crystal; space group; system; functional; net Bader charge of lanthanum [e]; La site moment, m(La) [Bohr magnetons]; defect relaxation volume [Å3]; d_min(La-N) [Å]
Ta₅N₆; P6₃/mcm; La at the Ta position, lowest-energy inequivalent site; DFT (r2SCAN); 1.70; 0; 14.6; 2.33